Calculations on CdGa4As4Se in R3m, rhombohedral with DFT (r2SCAN) yield an energy of the cheapest swap of two unlike atoms of 0.37 eV.
Calculations on La4Mg3Al in R-3m, rhombohedral with DFT (r2SCAN) yield an energy of the cheapest swap of two unlike atoms of -0.05 eV.
Calculations on MgZn2N2 in P-3m1, trigonal (elements: metals) with DFT (r2SCAN) yield an energy of the cheapest swap of two unlike atoms of 0.91 eV.
Calculations on Cu2HgSnSe3S in Cm, monoclinic with DFT (r2SCAN) yield an energy of the cheapest swap of two unlike atoms of 0.17 eV.
With DFT (r2SCAN), we obtain for chalcopyrite CuBSe2 in I-42d, tetragonal an energy of the cheapest swap of two unlike atoms of 2.21 eV.
Calculations on NdAsTe in Pnma, orthorhombic with r²SCAN+rVV10 yield an energy of the cheapest swap of two unlike atoms of 1.10 eV.
Calculations on Fe4Pt in I4/m, tetragonal with DFT (r2SCAN) yield an energy of the cheapest swap of two unlike atoms of 0.25 eV.
Calculations on HfZr2N4 in Cmcm, orthorhombic (elements: metals) with DFT (r2SCAN) yield an energy of the cheapest swap of two unlike atoms of -0.26 eV.
With r²SCAN+rVV10, we obtain for KLiS in P4/nmm, tetragonal (elements: metals) an energy of the cheapest swap of two unlike atoms of 2.23 eV.
Calculations on Cu4HfTe4 in I-42m (elements: metals) with DFT (r2SCAN) (remark: another defect is cheaper) yield an energy of the cheapest swap of two unlike atoms of 2.37 eV.
With DFT (r2SCAN), we obtain for normal spinel Mg2TiO4 an energy of the cheapest swap of two unlike atoms of 1.85 eV.
With DFT (r2SCAN), we obtain for Rb2SiSb2 in Ibam, orthorhombic (elements: metals) an energy of the cheapest swap of two unlike atoms of 1.61 eV.
With r²SCAN+rVV10, we obtain for CsLaZnTe3 in Cmcm, orthorhombic an energy of the cheapest swap of two unlike atoms of 1.87 eV.
Calculations on CaIr2P2 in P3221 with DFT (r2SCAN) yield an energy of the cheapest swap of two unlike atoms of 5.98 eV.
With r²SCAN+rVV10, we obtain for TmNiSb in F-43m, cubic (remark: another defect is cheaper) an energy of the cheapest swap of two unlike atoms of 7.12 eV.
Calculations on Mg2ZnTe3 in Cc, monoclinic with r²SCAN+rVV10 yield an energy of the cheapest swap of two unlike atoms of 0.01 eV.
With DFT (r2SCAN), we obtain for Tc3Si in P4/mmm an energy of the cheapest swap of two unlike atoms of 1.00 eV.
With DFT (r2SCAN), we obtain for Zn2SnGeP4 in I-4, tetragonal an energy of the cheapest swap of two unlike atoms of 0.05 eV.
Calculations on MnFeGa2 in I4/mmm (elements: metals) with DFT (r2SCAN) yield an energy of the cheapest swap of two unlike atoms of 0.03 eV.
With r²SCAN+rVV10, we obtain for MgSnAsP in I212121, orthorhombic an energy of the cheapest swap of two unlike atoms of 0.84 eV.
Calculations on YCoGe in Pnma, orthorhombic with DFT (r2SCAN) yield an energy of the cheapest swap of two unlike atoms of 1.87 eV.
With DFT (r2SCAN), we obtain for Hg3BeTe4 in I-42m (elements: metals) an energy of the cheapest swap of two unlike atoms of 0.25 eV.
With DFT (r2SCAN), we obtain for Sr2Rh3 in Cmce, orthorhombic (remark: another defect is cheaper) an energy of the cheapest swap of two unlike atoms of 3.75 eV.
With DFT (r2SCAN), we obtain for Mg2Si in Fm-3m, cubic (elements: metals) an energy of the cheapest swap of two unlike atoms of 4.34 eV.
With DFT (r2SCAN), we obtain for Zn3BeTe4 in P-43m, cubic an energy of the cheapest swap of two unlike atoms of -0.03 eV.
With DFT (r2SCAN), we obtain for Cu3NbSe4 in I-42m (elements: metals) an energy of the cheapest swap of two unlike atoms of 2.29 eV.
With DFT (r2SCAN), we obtain for V7Pt in Im-3m, cubic an energy of the cheapest swap of two unlike atoms of -0.17 eV.
Calculations on L21 Co2MnSn (elements: metals) with DFT (r2SCAN) yield an energy of the cheapest swap of two unlike atoms of 0.79 eV.
With DFT (r2SCAN), we obtain for CaPt3Si2 in C2/m, monoclinic an energy of the cheapest swap of two unlike atoms of 1.94 eV.
With DFT (r2SCAN), we obtain for PdIn2 in Fm-3m an energy of the cheapest swap of two unlike atoms of 1.85 eV.
Calculations on BaMgSi in P4/nmm, tetragonal with DFT (r2SCAN) yield an energy of the cheapest swap of two unlike atoms of 2.91 eV.
Calculations on Fe6CoGe in R3m, rhombohedral (elements: metals) with DFT (r2SCAN) yield an energy of the cheapest swap of two unlike atoms of -0.16 eV.